DFT results

Task: estimate the r2SCAN+rVV10 result for initially bare Ru(0001), after adsorbing 11.9 H per nm² (0.76 nm² cell).
Answer: average net Bader charge of H adatoms in fcc hollows, each bound to 3 Ru -0.27 e and mean bond length d_H–Ru of an fcc-site H adatom bonded to 3 Ru 1.880 angstrom

Q: What does PBE0-D3(BJ)//ωB97X-D3(BJ) give for the gas-phase dissociative electron attachment e⁻ + CH2Ph → Ph⁻ + CH2 (parent molecule: benzyl radical) (remark: not checked against measurements)?
A: The minimum energy thermochemically required for the reaction at 0 K is 4.34 eV.

Q: What does HSE06-D3(BJ)//r2SCAN+rVV10 give for Mo(CO)6 adsorbed on dehydrated a-SiO2 (1.4 free OH nm⁻², strained and exposed Si) (1.45 nm² supercell) (remark: not checked against measurements; one patch of a glass that a learned potential made; the slab has a lower form)?
A: The molecular E_ads, negative for exothermic adsorption is -0.78 eV.

Q: What does HSE06 (relaxed in HSE06) give for O-vacancy defect in amorphous InGaZnO4 (electron chemical potential at the CBM, ½O2 as the reservoir) (remark: a learned potential made the glass; not checked against measurements; some of its traps are shallow in r2SCAN, and may ionise in a larger cell)?
A: The σ(E_f) over sites, q = 0 is 0.47 eV.

Q: What does r2SCAN on HSE06 geometries give for interstitial Fe next to interstitial H in diamond cubic Si (space group Fd-3m) (charge +1, spin 1, about Cs symmetry, nucleus: Si with 4 Si at 2.36 to 2.37 Å, 3.04 Å from the atom with the most spin)?
A: The spin density integrated over the atom's Voronoi cell is -0.002 electrons.

Q: What does DFT-LDA give for the P42/nmc tetragonal modification of HfO2 (εxx = εyy = -3% referred to the polar phase's (001) plane, this phase's own lowest-energy orientation) (remark: the same calculation in r2SCAN+rVV10 missed its lab check)?
A: The εr^S (static, mean) is 42.2, the static dielectric constant ε33 along the film normal (fixed strain, 4-fold axis along the normal) is 17.6, the ε_min^S (static, smallest principal value) is 17.6, the median principal value of the static relative permittivity tensor, constant strain is 47.5 and the highest principal component of the static clamped-strain permittivity is 61.5.

Q: What does optB88-vdW//rev-vdW-DF2 give for the reaction Mo((CH3)3CN)2(N(CH3)2)2* + O* → Mo(CH3C(CH2)(CH3)N)((CH3)3CN)(N(CH3)2)2* + OH* on Mo(321) (remark: the same calculation in rev-vdW-DF2 missed its lab check)?
A: The activation barrier with respect to the separately adsorbed reactants is 1.93 eV.

Q: What does r2SCAN+rVV10//rev-vdW-DF2 give for loss of one Cl atom from adsorbed SiH3Cl to the surface, forming SiH3* and Cl*, on Si-terminated NiSi2(111) (remark: not checked against measurements)?
A: The ΔEr (each adsorbed species calculated separately) is -1.07 eV.